Simulation summary

When the Si-O pair (Si_Hf–O_i) in m-HfO2 (charge -1, spin 1/2, about C1 symmetry, nucleus: Hf with 8 O at 2.06 to 2.37 Å, 2.16 Å from the atom with the most spin) is calculated with r2SCAN on HSE06 geometries (remark: this charge is never the stable one), the spin-up minus spin-down electron count in the atom's Voronoi cell is -0.009 electrons.
We ran PBEsol on HSE06 geometries on the Zn-Zn pair (Zn_Si–Zn_Si) in diamond cubic Si [Fd-3m, cubic] (charge -1, spin 1/2, about C2h symmetry, nucleus: Si with 4 Si at 2.34 to 2.36 Å, 3.8 Å from the atom with the most spin, mean of 4 alike) (remark: probably depends on the cell's size) and found that its spin-up minus spin-down electron count in the atom's Voronoi cell is 0.011 electrons.
We ran PBEsol on HSE06 geometries on the C-vacancy pair (C_Si–V_Si) in 4H-SiC (4H polytype, charge -1, spin 3/2, on the hexagonal site of Si and the quasi-cubic site of Si, about Cs symmetry, nucleus: Si with 4 C at 1.84 to 1.93 Å, 3.52 Å from the atom with the most spin, mean of 2 alike) and found that its spin-up minus spin-down electron count in the atom's Voronoi cell is 0.017 electrons.